First-principles data

Compound & Space group & System & Method & Remark & Mean outward shift of the defect site's first shell of neighbours [Å] & Largest shift of a host atom [Å] \\
\hline
ordered Sc$_{0.5}$Ga$_{0.5}$N & R-3m & neutral missing gallium atom ($\mathrm{v_{Ga}}$), periodic cell with 28 atoms & PBEsol & - & 0.146 & 0.152 \\
SiGe & Cm & neutral Si vacancy (site 6 of 6), 36-atom cell & PBEsol & - & -0.210 & 0.398 \\
InGaSeTe & R3m & neutral missing indium atom ($\mathrm{v_{In}}$), 28-atom supercell, +1% in-plane biaxial strain, (0001)-oriented in the ordered crystal's frame & PBE+D3(BJ) & - & -0.519 & 0.875 \\
ordered Sn$_{0.6}$Si$_{0.4}$ & R-3m & neutral missing silicon atom ($\mathrm{v_{Si}}$) (next to 4 Sn), periodic cell with 30 atoms & PBEsol & - & -0.484 & 1.834 \\
Na$_{2}$MnCoAs$_{2}$ & P-4m2 & neutral missing manganese atom ($\mathrm{v_{Mn}}$), periodic cell with 24 atoms & PBEsol & doubtful & -0.167 & 0.247 \\
MgZn$_{3}$S$_{3}$Se & R3m & neutral magnesium on the zinc site ($\mathrm{Mg_{Zn}}$) (next to 3 S and 1 Se), periodic cell with 32 atoms & PBEsol & - & 0.077 & 0.094 \\
cubic Laves phase NbCo$_{2}$ & - & neutral missing niobium atom ($\mathrm{v_{Nb}}$), periodic cell with 24 atoms & PBE & - & -0.050 & 0.309 \\
zincblende BP & - & neutral boron on the phosphorus site ($\mathrm{B_{P}}$), periodic cell with 54 atoms & r²SCAN & - & -0.124 & 0.124 \\
WAl$_{5}$ & P6$_{3}$22 & neutral missing aluminum atom ($\mathrm{v_{Al}}$) (site 1 of 3), periodic cell with 36 atoms & PBEsol & - & -0.054 & 0.136 \\
AlB4P5 & Cm & neutral B vacancy (site 2 of 4), 30-atom cell & PBE & - & -0.095 & 0.528 \\
MnNiP & P-62m & neutral missing manganese atom ($\mathrm{v_{Mn}}$), periodic cell with 27 atoms & PBE & - & -0.013 & 0.050 \\
wurtzite GaN & P63mc & neutral N vacancy, 36-atom cell & PBEsol & - & -0.055 & 0.058 \\
HfSnSi$_{2}$O$_{8}$ & I-4m2 & neutral missing tin atom ($\mathrm{v_{Sn}}$), periodic cell with 48 atoms & PBE & - & 0.126 & 0.204 \\
ordered In$_{0.5}$Al$_{0.5}$N & I-42d & neutral missing aluminum atom ($\mathrm{v_{Al}}$), periodic cell with 32 atoms & PBE & - & 0.279 & 0.280 \\
ordered PbS$_{0.5}$Se$_{0.5}$ & R-3m & neutral missing selenium atom ($\mathrm{v_{Se}}$), periodic cell with 28 atoms & PBE & - & -0.031 & 0.115 \\
Hf2Zr2CN3 & R-3m & neutral Hf-on-Zr antisite, 32-atom cell & PBE & - & -0.023 & 0.029 \\